DFT results

Ag2TlAsS4 (I222), (010) surface, 6.8 Å film / SCAN+rVV10 / ionization potential 5.53 eV
LaYS3 (P21/m), (001) surface, 15.6 Å film / hybrid DFT (HSE06) / ionization potential 6.39 eV
ordered AlAs0.6Sb0.4 (11-20) surface (#160), 4.1 Å slab / DFT (LDA) / ionization potential 5.64 eV
Pb2CdSnSe4 (11-20) surface (#160), 4.2 Å slab / hybrid DFT (HSE06) / ionization potential 5.31 eV
RbGeF2Cl (0 1 0) surface (#11), 15.0 Å slab / vdW-DF-C09 / ionization potential 5.79 eV
BaSr2O3 (Immm), (100) surface, 7.4 Å film / DFT (r2SCAN) / ionization potential 3.06 eV
YSeF (P4/nmm), (100) surface, 11.5 Å film / EV93 / ionization potential 4.99 eV
CuTeSeCl (#14), nanosheet, N = 2 layers / DFT (LDA) / ionization potential 5.33 eV
YAuO (1 0 0) surface (#129), 5.7 Å slab / hybrid DFT (HSE06) / ionization potential 3.70 eV
GeS2 (1 0 0) surface (#43), 6.4 Å slab / WC / ionization potential 5.34 eV
GdCuO2, (11-20)-oriented film, roughly 7 angstroms thick, using the ordered phase's crystallographic axes, outermost gadolinium atoms replaced by lanthanum / DFT-PBEsol / ionization potential 3.26 eV
Na2ScO6I (11-20) surface (#148), 5.5 Å slab / hybrid DFT (HSE06) / ionization potential 6.59 eV
AgZnGaTe3 (Cm), (010) surface, 6.5 Å film / AM05 / ionization potential 4.99 eV
ordered In0.5Ga0.5As (1 0 0) surface (#115), 18.7 Å slab / r²SCAN+D3(BJ)-ATM / ionization potential 5.00 eV
GeSi5 (0 1 0) surface (#11), slab thickness 3.9 Å, H-passivated / DFT (r2SCAN) / ionization potential 5.22 eV
SrAuP (11-20) surface (#187), 8.6 Å slab / hybrid DFT (HSE06) / ionization potential 3.73 eV
Lu2MoO6 (1 0 1) surface (#121), 11.6 Å slab / HISS / ionization potential 8.14 eV
rhombohedral KO3I (11-20) surface, 6.2 Å slab / DFT (r2SCAN) / ionization potential 6.48 eV
Sc2Se3 (0 1 0) surface (#11), 7.6 Å slab / mBEEF / ionization potential 6.36 eV
BaMnAs2O8 (1 0 0) surface (#12), 12.1 Å slab / DFT (r2SCAN) (remark: not the ground state) / ionization potential 6.89 eV
MgCd3Zn2S6, (10-10)-oriented film, t_film ≈ 12 Å, surface ∥ parent {11-20}_hex / hybrid DFT (HSE06) / ionization potential 6.86 eV
Ga3Al2N3P2 (11-20) surface (#160), 6.8 Å slab / r²SCAN+SOC / ionization potential 5.30 eV
Sr4O3F2 (0 1 0) surface (#12), 7.2 Å slab / DFT (r2SCAN) / ionization potential 3.59 eV
Bi2S2Te (#166), nanosheet, N = 3 layers / r²SCAN+D3(BJ) / ionization potential 6.35 eV